At the r2SCAN+rVV10 level, KNaPbCl6 (space group #163) shows a mass of Cl2 liberated in step 1 per unit mass of starting material of 7.4 %.